Simulation summary

orthorhombic Ge$_4$MoW in Cmmm, no. 65 was studied in PET-MAD-S 1.6 (machine-learned potential), where its energy of formation equals 0.02 eV/atom.